Task: estimate the WC result for ordered Al1.5Ga0.5NP in P3m1 (remark: doubtful: it includes the strain energy of another functional's geometry).
Answer: energy of mixing from Al2NP and Ga2NP in the P3m1 structure 21.87 meV/atom